Computed values

According to r2SCAN+D3(BJ), the I_S defect (site 3 of 4) in a sheet of Mo₃S₄Se₂ (1 out of 12) (remark: doubtful) has an E_vac − E_VBM of 4.3 eV.

According to PBE, a (112̄0)-oriented slab of ordered Cd₀.₅Hg₀.₅Te (approximately 7 Å thick, {110} in cubic notation, with sulfur replacing the outermost tellurium) has an E_vac − E_VBM of 5.6 eV.

According to HSE06, the ordered Mg₀.₅Zn₀.₅F₂(100) surface (space group #113) (film 9.5 angstroms in thickness) has a conduction band minimum below the vacuum level of 3.8 eV.

According to SevenNet-0 (machine-learned potential), the NbMo(100) surface (space group #65) (film 8.0 angstroms in thickness) has a surface energy σ of 2.8 J/m2.

At the PBEsol+D3(BJ) level, the Cd₂AsBr(112̄0) surface (space group #156) (film 8.9 angstroms in thickness) shows a conduction band minimum below the vacuum level of 4.4 eV.

At the PBEsol level, the NbW₂(101̄0) surface (space group #164) (film 11.7 angstroms in thickness) shows a DOS within ~0.2 eV of E_F of 0.632 states/eV per atom.

According to PBEsol, the (100) surface of Co2C (space group Pnnm) (6.5 Å film) has an average nearest-neighbor distance ⟨d_NN⟩ of 1.863 Å, a distance between the top and bottom atomic planes of the slab of 5.126 Å and a minimum nearest-neighbour distance of 1.841 Å.

According to RPBE, the zinc-blende GaP(110) surface (film 7.7 angstroms in thickness) has a theoretical band gap E_g of 1.5 eV. Measurements on bulk GaP (cubic, F-43m) find a band gap of 2.26 eV (300 K).

At the PET-OMAD-S+D3(BJ) (machine-learned potential) level, the I_Te defect in Te-I (1 out of 27) (remark: doubtful) shows a substitutional energy of -0.6 eV.

At the PBE level, HfTiCO (space group #160) shows a DOS within ~0.4 eV of E_F of 0.369 states/eV per atom.

At the LDA level, KInTe₂ (space group #140) shows an E_f of -0.7 eV per atom.

At the PBE level, the As_Ga⁰ defect in Ga₄As₃N (space group #215) (32 atoms per supercell) shows a maximum host-atom displacement Δr_max of 0.496 Å.

According to PBEsol, the B2 CoAl(110) surface (space group #221) (film 7.9 angstroms in thickness) has a DOS within ~0.2 eV of E_F of 0.693 states/eV per atom.

According to r2SCAN, the α-quartz BeF₂(0001) surface (film 5.3 angstroms in thickness) has a surface energy σ of 0.9 J/m2.

According to PBE+D3(BJ), ordered GaSe₀.₇₅S₀.₂₅ (space group #156) has a lattice constant a of 3.728 Å and a unit-cell edge length c of 15.73 Å.

At the PBE+D3(BJ) level, In₉Ga₃Se₉Te₂S (space group #157) shows a volume of 29 A^3/atom.

At the PBE level, the Au_Zn defect in MgZnGe₂O₆ (space group #146) (1 out of 4) shows a total magnetic moment per cell of 1 μ_B and a largest local magnetic moment (spin contribution) of 0.491 μ_B.

At the r2SCAN level, C substituting for N (site 1 of 6) in ZnAl6SiN8 (space group Pm) (1 in 16) shows a total magnetic moment per cell of 1 μ_B and a largest local magnetic moment (spin contribution) of 0.344 μ_B.

According to PBE, the SnC(112̄0) surface (space group #156) (film 7.2 angstroms in thickness) (remark: doubtful) has a DOS within ~0.2 eV of E_F of 0.115 states/eV per atom.

According to PET-MAD-S 1.6+D3(BJ) (machine-learned potential), ordered InTe₀.₅Se₀.₅ (space group #156) (remark: without LO-TO splitting) has a highest phonon wavenumber at q = 0 (without LO–TO splitting) of 219 cm-1.

According to PBEsol, the wurtzite ZnS(101̄0) surface (film 13.1 angstroms in thickness) has an E_vac − E_VBM of 6.0 eV. In the lab, ZnS (phase not stated) shows an ionisation energy of 7.5 eV (photothreshold).

At the PBEsol level, Ta substituting for Nb in Cu3NbSe4 (space group P-42m) (under -3% of biaxial strain in the (001) plane (on the ordered crystal's own axes), 1 in 4) shows a substitutional energy of 0.1 eV.

At the LDA level, Ti₄Fe₅CoGa₂ (space group #38) (remark: doubtful: it includes the strain energy of another functional's geometry) shows a formation energy referenced to the P63/mmc phases of Ti₂Fe₃Ga and Ti₂Co₃Ga of 12.94 meV per atom.

At the PET-OMat-S (machine-learned potential) level, the In_Ge defect (site 1 of 2) in Ge₂SiN₄ (space group #9) (1 out of 8) shows a substitutional energy of 2.1 eV.

According to PBE, the cubic GaN(110) surface (film 9.5 angstroms in thickness) has a conduction band minimum below the vacuum level of 4.1 eV. When GaN (P63mc) is measured, the electron affinity is 4.1 eV (n-type).

At the PBEsol level, a neutral Li interstitial in Ti5SiN8 (space group I-4) (28-atom cell, from the pure elements) (remark: doubtful: it includes the strain energy of another functional's geometry) shows an E_form of -0.2 eV.

According to PBEsol, the W₂CoNi(110) surface (space group #47) (film 4.3 angstroms in thickness) has a DOS within ~0.2 eV of E_F of 1.241 states/eV per atom.

According to HSE06@PBE, the zinc-blende GaAs(110) surface (film 6.0 angstroms in thickness) has a conduction band minimum below the vacuum level of 4.6 eV. Experiment gives the (110) surface of GaAs (F-43m) an electron affinity of 4.07 eV (single crystal, (110) face, photoelectric threshold minus gap).

At the PBEsol level, the ordered RhSi₀.₅Ge₀.₅(010) surface (space group #26) (film 12.9 angstroms in thickness) shows a DOS within ~0.2 eV of E_F of 0.343 states/eV per atom.

According to r2SCAN, the chalcopyrite MgSiP₂(110) surface (film 16.2 angstroms in thickness) has a conduction band minimum below the vacuum level of 4.2 eV.

According to PBEsol, In substituting for Ag in AgAl (space group R-3m) (1 in 16) has a lattice constant a of 2.945 Å, a unit-cell edge length c of 13.15 Å, a mean dopant-site bond length (CN = 12) of 2.915 Å and a per-atom volume change ΔV/V_0 of 1.768 %.

According to PET-OMat-S (machine-learned potential), the Vac_Ta⁰ defect in TaNb₂N₃ (space group #189) (supercell size: 36 atoms, reference: pure elements) has an E_form of 2.9 eV.